Formula  Symmetry  System  Theory  Remark  Result
C2* → 2 C* on the Al-terminated NiAl(100) surface  -  -  rev-vdW-DF2  the saddle has no imaginary mode on a rigid slab  C-C distance in the transition state (breaking bond) 1.65 Å; net Bader charge on the adsorbate in the transition state -3.48 e; zero-point correction to the forward barrier -0.08 eV
amorphous GaZnO_x (Ga/Zn = 2/1)  -  mean spectrum of 64 random O atoms, undefected, smeared by 1 eV, with the energy correction that puts the ZnO peak at its measured position  r2SCAN with a full core hole  not checked against measurements; a learned potential made the glass  peak cross-section of the O K-edge absorption (the only peak) 1.09 Mb
bilayer of GaSe-type GaInS2 (S-Ga-In-S from the bottom) on HfSe2 in AbC AbbA stacking  -  stacking listed bottom to top, anions in uppercase, layers strained to a common in-plane lattice constant  optB86b-vdW  not checked against measurements  electrostatic potential step (vacuum above minus below) -344.2 mV; interlayer shear mode of rigid layers 16.6 cm-1; interlayer breathing mode of rigid layers 27.9 cm-1
CHCCCHCHCC adsorbed on Rh(100)  -  -  r2SCAN+rVV10//rev-vdW-DF2  the same calculation in rev-vdW-DF2 missed its lab check  formation energy (against CH4(g) and H2(g)) 7.58 eV
a single Al adatom on monolayer 1T-HfS2  -  unreacted with the surface  rev-vdW-DF2  the same calculation in r2SCAN+rVV10 missed its lab check  binding energy against the free atom (positive if bound) 2.54 eV
Ir(cod)(Cp)* + O* → Ir(cyclo[CH2CH2CHCHCH2CHCHCH])(Cp)* + OH* on Ir(100)  -  cod: 1,5-cyclooctadiene  harmonic transition-state theory on optB88-vdW//rev-vdW-DF2  the same calculation in rev-vdW-DF2 missed its lab check on barriers  log10 of the forward rate constant in s⁻¹ (200 °C, per site at unit coverages) -1.0; log10 of the forward rate constant in s⁻¹ (300 °C, per site at unit coverages) 1.4; log10 of the forward rate constant in s⁻¹ (400 °C, per site at unit coverages) 3.1
clean AlN(10-10) surface  -  Zr atom (in C9H17N2Zr; bonded to 2 N and 5 C, and to 2 N and Al of the surface) of reacted ZrCp(NMe2)3 (split into C9H17N2Zr (on Al and N) and C2H6N (on Al)), 0.59 nm⁻² coverage  PBEsol ΔSCF on r2SCAN+rVV10 geometries  its lab check passed, but had no case like this; its calibration, in a metal, may not carry over; other products may be lower; less sure, as electrons probably drifted into a level that the hole pulls down; less sure for a transition metal in a compound  core-level Zr 3d5/2 binding energy (from the vacuum level of the adsorbate-free surface, calibrated to one measured line) 186.43 eV
HfZrO4 (HZO)  Pc, #7  titanium-on-hafnium substitution, net spin moment: 2 μB for charge +2, 1 μB for charge +1  DD-r2SCAN  the same atoms are lower as another defect; the host also self-traps holes; from an extrapolated curve; such barriers missed their lab check, and real ones can be far lower  classical capture barrier from the configuration-coordinate curves (hole capture at charge +1) 0.05 eV; Marcus capture barrier (hole capture at charge +1) 0.05 eV
a-In–Ga–Zn–O with cation ratio In:Ga:Zn = 2:3:1  -  In atom (bonded to 5 O; 3.42 Å from the defect) at an O vacancy with one H 2.5 Å away (charge -1; as H on metal; the missing O was bonded to 2 Ga and 1 Zn; the metals nearest to the vacant site are Ga at 1.4 Å, Zn at 1.6 Å, Ga at 2.9 Å, Ga at 3.4 Å and Zn at 3.4 Å)  HSE06 on r2SCAN geometries  such values missed their lab check, which had only other elements; a learned potential made the glass; metals trap two of the electrons, and in HSE06 such forms are almost never as stable as charge +1  quadrupole coupling C_Q of ¹¹⁵In -413 MHz
MoF6 adsorbed on Mo(321) with a precoverage of 7.2 CO nm⁻²  -  lateral cell area: 1.11 nm²  rev-vdW-DF2  this method missed its lab check on clean surfaces; the layer rearranges into a higher form than its reference, and a lower one may exist; an adsorbed state may be short-lived  adsorption energy (negative if bound) -1.81 eV
hydroxylated (-111)-oriented monoclinic HfO2 surface with 2.3 × 10¹⁴ terminal and 2.3 × 10¹⁴ bridging OH per cm²  -  loss peak (mostly the O-H stretch of OH bonded to Hf) in the infrared difference spectrum (after less before, reacting groups only, field normal to the surface, 20 cm-1 line width) of the step O-H* + ZrCl4 → O-ZrCl3* + HCl, A_cell = 1.3 nm²  r2SCAN+rVV10  such values missed their lab check in r2SCAN+rVV10; the product may have lower forms  harmonic wavenumber 3811 cm-1
low-density a-InGaZnO4 (ρ = 4.75 g/cm³)  -  Ga atom (neighbours O at 1.86, 1.89 and 1.90 Å; H at 1.57 Å; nearest metal In at 3.00 Å; 1.57 Å from the defect) at an O vacancy holding one H (charge -1; as H on metal; the missing O was bonded to 2 In, 1 Ga and 1 Zn; nearest metals In at 1.7 Å, Ga at 2.0 Å, In at 2.4 Å, Zn at 2.7 Å and Zn at 3.4 Å)  LAK on r2SCAN geometries  such values missed their lab check; a learned potential made the glass; it may ionize in a larger cell; metals trap two of the electrons, and in HSE06 such forms are almost never as stable as charge +1  quadrupole coupling C_Q of ⁷¹Ga -16.1 MHz; field-gradient asymmetry η 0.58
heavily oxygen-doped germanium (Fd-3m, 3.12% of sites substituted, 1.4×10²¹ cm⁻³)  -  periodic array of neutral dopants, at the undoped r2SCAN lattice, site symmetry mm2, no spin-orbit coupling, conduction band edge taken at L  r2SCAN  not checked against measurements; the host is distorted throughout the cell; another form is close in energy, and other methods may prefer it; its carriers are neither clearly free nor bound  shift on doping of the lowest level into which the conduction band edge splits -0.449 eV; spectral weight of the lowest level into which the conduction band edge splits 7 %; shift on doping of the second-lowest level into which the conduction band edge splits -0.245 eV; spectral weight of the second-lowest level into which the conduction band edge splits 20 %; shift on doping of the third-lowest level into which the conduction band edge splits 0.144 eV; spectral weight of the third-lowest level into which the conduction band edge splits 24 %
HfH(NH)(a) → HfH(a) + NH(a), HfN(100), Hf/N termination  -  -  rev-vdW-DF2  this method missed its lab check  activation barrier from the adsorbed reactant 2.37 eV
adsorbate-free Ti (0001) facet  -  Cl atom (bonded to 3 Ti of the surface) of reacted SiMe3Cl (split into C3H7Si (on Ti), 2 × H (on Ti) and Cl (on Ti)), 0.84 nm⁻² coverage  PBEsol ΔSCF on r2SCAN+rVV10 geometries  its lab check passed, but had no case like this; other products may be lower  core-level Cl 2p3/2 binding energy (from the Fermi level, calibrated to one measured line) 199.59 eV
gaseous AsH3  -  name: arsine  binary-encounter-Bethe (BEB) theory on G0W0 levels//ωB97X-D3(BJ)  this method missed its lab check  peak total electron-impact ionization cross section 5.48 Å²
4H-silicon carbide  P63mc, #186  interstitial iridium, 4H polytype, charge +2, spin 1/2, about Cs symmetry, nucleus: Ir with 6 C at 2.17 to 2.36 Å and 5 Si at 2.18 to 2.63 Å, part of the defect and with the most spin  PBEsol on HSE06 geometries  transition-metal guests' couplings missed their lab check; this charge is never the stable one; sensitive to the k-mesh; the orbital term is left out, and may be large; the isotropic part lacks core polarization  axial ¹⁹³Ir hyperfine coupling b (A∥ = a + 2b) 13.8 MHz
Si adatom on Ni/Si-terminated δ-Ni2Si(101)  -  unreconstructed surface, lowest-energy termination  RPBE + transition-state theory with r2SCAN vibrations  the same calculation in r2SCAN missed its lab check on pure metals' adatoms  log10 of the defect's own diffusion coefficient in cm²/s at 300 °C (along [010]) -8.6; log10 of the surface mass-transport diffusivity δD in cm³/s at 100 °C (along [010], stoichiometric crystal) -24.5; log10 of the surface mass-transport diffusivity δD in cm³/s at 300 °C (along [010], stoichiometric crystal) -19.8; log10 of the surface mass-transport diffusivity δD in cm³/s at 400 °C (along [010], stoichiometric crystal) -18.4
monoclinic gallium(III) oxide  -  zinc–nitrogen complex (Zn(Ga)–N(O)), 0 charge state, on the oxygen site coordinated by 3 Ga at 1.84 to 1.94 Å and the gallium site coordinated by 4 O at 1.84 to 1.87 Å  r2SCAN  -  Bader charge of O (one atom 2.9 Å from the defect's centre) -1.30 e; Bader charge of Ga (one atom 3.1 Å from the defect's centre) 1.89 e; Bader charge of O (one atom 3.1 Å from the defect's centre) -1.30 e; Bader charge of O (mean over 2 atoms 3.7 Å from the defect's centre) -1.30 e; Bader charge of Ga (one atom 3.8 Å from the defect's centre) 1.89 e; Bader charge of O (one atom 3.8 Å from the defect's centre) -1.30 e
amorphous form of AlF3  -  ligand transfer F* + Sn(acac)2 → acac* + SnF(acac), which hands acac to a top Al atom (originally bonded to 5 F), A = 1.39 nm² per surface cell  rev-vdW-DF2//r2SCAN+rVV10  not checked against measurements; one site of one small amorphous model  adsorption energy before reaction (negative if bound) -2.07 eV; reaction energy (from the separated reactants to the separated products) -0.62 eV; reaction energy (from the separated reactants to the adsorbed products, before desorption) -1.24 eV; desorption energy of the gaseous product 0.62 eV
wurtzite gallium nitride  -  manganese–indium complex (Mn(Ga)–In(Ga)), charge +1, spin 3/2, about C1 symmetry, nucleus: Mn with 4 N at 1.86 to 1.93 Å, part of the defect and with the most spin  PBEsol on HSE06 geometries  -  net spin on the atom (in its Voronoi cell) 2.695 electrons
α-cristobalite SiO2(101) terminated by 4.9 non-geminal single silanol groups per nm²  -  reaction O-Fe(iPr-amd)* + HCOOH → O-Fe(O2CH)* + HiPr-amd (co-reactant's ligand exchange; following O-H* + Fe(iPr-amd)2 → O-Fe(iPr-amd)* + HiPr-amd; the grafted Fe is bonded to one O and one OH of the surface; iPr-amd = N,N'-diisopropylacetamidinato), lateral cell area of 1.63 nm²  ωB97M-V//r2SCAN+rVV10  not checked against measurements  adsorption energy before reaction (negative if bound) -0.63 eV; reaction energy (from the separated reactants to the separated products) 0.12 eV; reaction energy (from the separated reactants to the separated products, at the best site found) -0.10 eV; reaction energy (from the separated reactants to the adsorbed products, before desorption) -1.23 eV; desorption energy of the gaseous product 1.35 eV
bare Ge(100), with buckled dimers (p(2×2))  -  reaction SiCl4 → SiCl3* + Cl* (dissociative adsorption), 1.28 nm² cell  transition-state theory on rev-vdW-DF2//r2SCAN+rVV10  r2SCAN+rVV10 missed its lab check on barriers  log10 of the rate of crossing the barrier in s⁻¹ (from the gas at 1 Torr, per free site, 100 °C) 0.3; log10 of the rate of crossing the barrier in s⁻¹ (from the gas at 1 Torr, per free site, 200 °C) 0.5; log10 of the rate of crossing the barrier in s⁻¹ (from the gas at 1 Torr, per free site, 300 °C) 0.7; log10 of the rate of crossing the barrier in s⁻¹ (from the gas at 1 Torr, per free site, 400 °C) 0.9; log10 of the rate constant of crossing the barrier in s⁻¹ (from the adsorbed state, 100 °C) 6.7; log10 of the rate constant of crossing the barrier in s⁻¹ (from the adsorbed state, 200 °C) 7.8
HfSiO4 (hafnium silicate)  I41/amd, #141  yttrium–lanthanum complex (Y(Hf)–La(Hf)), ground-state configuration in each charge state  HSEsol  the supercell may bias an open shell's anisotropy; not checked against measurements  slope of the formation energy with tensile biaxial strain in the (001) plane (charge +1, Fermi level at the valence band top) -474 meV/%; slope of the formation energy with tensile strain under uniaxial stress along [100] (charge +1, Fermi level at the valence band top, minimum over orientations) -247 meV/%; slope of the formation energy with tensile strain under uniaxial stress along [100] (charge +1, Fermi level at the valence band top, maximum over orientations) -200 meV/%